compound, symmetry, case, theory, remark, result
Zr5CN4, "Immm, #71", "(010) surface, 4.6 Å thick", HSE06, doubtful: it includes the strain energy of another functional's geometry, surface energy γ 1.68 J m⁻²
PdTi2Ge2, "P4/mbm, #127", "(100) surface, 12.8 Å thick", LDA, -, calculated band-gap energy 0.00 eV
InGa4As4Sb, Imm2, "(100) surface, 8.3 Å film", PBEsol, -, E_vac − E_VBM 4.73 eV
BaAg2Bi2, "P2_1/m, #11", -, PET-OMat-S (machine-learned potential), -, volume per atom 30.2 Å³/atom